{"compound": "Zr₇C₂N₅", "space_group": "P1̄", "system": "neutral Zr-site vacancy (next to 6 N), 28-site supercell", "method": "SCAN+rVV10", "electronic density of states near the Fermi level (within about 0.4 eV) [states/eV per atom]": 0.216}
{"compound": "Mo3PtSe2S2Te4", "space_group": "Cm", "method": "MVS", "electronic density of states near the Fermi level (within about 0.4 eV) [states/eV per atom]": 0.294}
{"compound": "Fe₄CoPt₃", "space_group": "C2/m", "system": "Cu at the Pt position (next to 4 Co and 8 Fe), site fraction 1/12", "method": "r2SCAN meta-GGA", "remark": "doubtful: the cells may differ in a second way, such as a distortion that only some of them made, so their differences needn't come from the stated change", "electronic density of states near the Fermi level (within about 0.4 eV) [states/eV per atom]": 0.580, "spin polarisation near the Fermi level [%]": -56.30, "total magnetic moment per cell [μB]": 60.78, "max. atomic spin moment m_s [μB]": 3.286}
{"compound": "NpB2", "space_group": "P6/mmm", "method": "HISS", "electronic density of states near the Fermi level (within about 0.4 eV) [states/eV per atom]": 0.268, "max. atomic spin moment m_s [μB]": 2.876}
{"compound": "Zr₂Ag₃", "space_group": "I4/mmm", "system": "Nb at the Zr position, site fraction 1/10", "method": "r2SCAN meta-GGA", "electronic density of states near the Fermi level (within about 0.4 eV) [states/eV per atom]": 0.523}
{"compound": "K₃HfTa₂O₉", "space_group": "P3̄m1", "system": "Ru at the Ta position, site fraction 1/6", "method": "r2SCAN+D3(BJ)-ATM+SOC", "electronic density of states near the Fermi level (within about 0.4 eV) [states/eV per atom]": 0.309}
{"compound": "V₂Mo₂Al₃", "space_group": "R3̄m", "system": "Ta at the Mo position, site fraction 1/8", "method": "HISS", "electronic density of states near the Fermi level (within about 0.4 eV) [states/eV per atom]": 0.429}
{"compound": "hP16-WB3", "space_group": "P63/mmc", "system": "neutral W vacancy (site 2 of 2), 48-atom cell", "method": "DFT-LDA", "electronic density of states near the Fermi level (within about 0.4 eV) [states/eV per atom]": 0.154}
{"compound": "In₃Sn₃Se₈", "space_group": "R3̄m", "system": "neutral He interstitial, 28-site supercell", "method": "DFT (PBEsol)", "electronic density of states near the Fermi level (within about 0.4 eV) [states/eV per atom]": 0.381}
{"compound": "Ti₂IrCo", "space_group": "R3̄m", "method": "DFT (PBEsol)", "electronic density of states near the Fermi level (within about 0.4 eV) [states/eV per atom]": 0.811, "max. atomic spin moment m_s [μB]": 1.157}
{"compound": "Fr₂CuF₆", "space_group": "Fm3̄m", "system": "Cl at the F position, site fraction 1/24", "method": "r2SCAN meta-GGA", "remark": "doubtful: the cells may differ in a second way, such as a distortion that only some of them made, so their differences needn't come from the stated change", "electronic density of states near the Fermi level (within about 0.4 eV) [states/eV per atom]": 0.231}
{"compound": "WCu₄", "space_group": "Pm", "system": "neutral Cu-site vacancy (next to 8 Cu and 2 W), 30-site supercell", "method": "HSEsol", "electronic density of states near the Fermi level (within about 0.4 eV) [states/eV per atom]": 0.394}
{"compound": "AlB2-type ZrB2", "space_group": "P6/mmm", "system": "P substituting for B, 1 in 16", "method": "r2SCAN meta-GGA", "electronic density of states near the Fermi level (within about 0.4 eV) [states/eV per atom]": 0.194}
{"compound": "TaNb4TiC3", "space_group": "Cm", "method": "BEEF-vdW", "electronic density of states near the Fermi level (within about 0.4 eV) [states/eV per atom]": 0.449}
{"compound": "Ag₅Zn₂Ga₄", "space_group": "P1̄", "method": "DFT (PBEsol)", "electronic density of states near the Fermi level (within about 0.4 eV) [states/eV per atom]": 0.265}
{"compound": "CaMnIn5", "space_group": "P4/mmm", "method": "DFT (PBEsol)", "electronic density of states near the Fermi level (within about 0.4 eV) [states/eV per atom]": 0.525, "max. atomic spin moment m_s [μB]": 3.150}
{"compound": "A15 V₃Pt", "system": "Co at the vanadium position, site fraction 1/24", "method": "HSEsol", "electronic density of states near the Fermi level (within about 0.4 eV) [states/eV per atom]": 0.755}
{"compound": "HfZrCr4", "space_group": "F-43m", "system": "neutral Hf vacancy, 24-atom cell", "method": "DFT (PBEsol)", "electronic density of states near the Fermi level (within about 0.4 eV) [states/eV per atom]": 1.123}
{"compound": "Sc₄SnC₂Se", "space_group": "P6̄m2", "system": "neutral Sc-site vacancy (site 2 of 2), 32-site supercell", "method": "r2SCAN+SOC", "electronic density of states near the Fermi level (within about 0.4 eV) [states/eV per atom]": 0.261}
{"compound": "SrCa₂Au", "space_group": "P4/mmm", "system": "neutral Ca-site vacancy, 32-site supercell", "method": "r2SCAN+SOC", "electronic density of states near the Fermi level (within about 0.4 eV) [states/eV per atom]": 0.836}
{"compound": "Cu3Au-type Pt₃In", "method": "LAK", "electronic density of states near the Fermi level (within about 0.4 eV) [states/eV per atom]": 0.692}
{"compound": "LaPtAuAl₅", "space_group": "Imm2", "system": "Lu at the La position, site fraction 1/4", "method": "DFT (PBEsol)", "electronic density of states near the Fermi level (within about 0.4 eV) [states/eV per atom]": 0.325}
{"compound": "CaCuF₅", "space_group": "P1̄", "system": "Eu at the Ca position, site fraction 1/4", "method": "r2SCAN meta-GGA", "remark": "not the ground state", "electronic density of states near the Fermi level (within about 0.4 eV) [states/eV per atom]": 0.111, "spin polarisation near the Fermi level [%]": -29.95, "total magnetic moment per cell [μB]": 13, "max. atomic spin moment m_s [μB]": 5.977}
{"compound": "NiAg₄Al₅", "space_group": "Pm", "system": "neutral Ni-on-Al antisite defect (site 1 of 5), 40-site supercell", "method": "SG4", "electronic density of states near the Fermi level (within about 0.4 eV) [states/eV per atom]": 0.309}
{"compound": "corundum-type V2O3", "space_group": "R-3c", "experiment": "ordered moment 1.2 μB (for V)", "method": "r2SCAN meta-GGA", "electronic density of states near the Fermi level (within about 0.4 eV) [states/eV per atom]": 0.483, "spin polarisation near the Fermi level [%]": 99.31, "max. atomic spin moment m_s [μB]": 1.903}
{"compound": "Ag₂InNiF₈", "space_group": "P2/m", "system": "neutral Ag-site vacancy, 24-site supercell", "method": "rVV10", "electronic density of states near the Fermi level (within about 0.4 eV) [states/eV per atom]": 0.488, "spin polarisation near the Fermi level [%]": 18.98, "total magnetic moment per cell [μB]": 1.034, "max. atomic spin moment m_s [μB]": 1.061}
{"compound": "NiZn₂O₄", "space_group": "Imma", "method": "DFT (PBEsol)", "electronic density of states near the Fermi level (within about 0.4 eV) [states/eV per atom]": 0.381}
{"compound": "T′-lanthanum cuprate", "method": "optB88-vdW", "electronic density of states near the Fermi level (within about 0.4 eV) [states/eV per atom]": 0.352}
{"compound": "CaRhGa₃", "space_group": "I4mm", "system": "Al at the Ga position (8-fold site), site fraction 1/15", "method": "HSE06 hybrid DFT", "electronic density of states near the Fermi level (within about 0.4 eV) [states/eV per atom]": 0.402}
{"compound": "V₆W₅Mo", "space_group": "Immm", "method": "HSE06 hybrid DFT", "electronic density of states near the Fermi level (within about 0.4 eV) [states/eV per atom]": 0.739}
{"compound": "Zr₂Ru₃PdSi₃", "space_group": "Amm2", "system": "neutral Ru-site vacancy (site 2 of 2), 36-site supercell", "method": "BEEF-vdW", "electronic density of states near the Fermi level (within about 0.4 eV) [states/eV per atom]": 0.552}
{"compound": "Ti₂TaCo₃", "space_group": "P4/mmm", "method": "MS-PBEl", "electronic density of states near the Fermi level (within about 0.4 eV) [states/eV per atom]": 0.984}